DFT results

| crystal | symmetry | case | theory | result | observed |
|---|---|---|---|---|---|
| wurtzite ZnSe | - | +1.5% biaxial strain in the (0001) plane | DFT-LDA | hole effective mass (harmonic mean over directions) 0.212 m0 | unstrained ZnSe (F-43m): hole mass 0.6 m_e (density-of-states) |
| ordered Ge₀.₂₅Si₀.₇₅ | R3m, #160 | -2% biaxial strain in the (0001) plane | GGA-PBEsol | volume 20.1 Å³ per atom | - |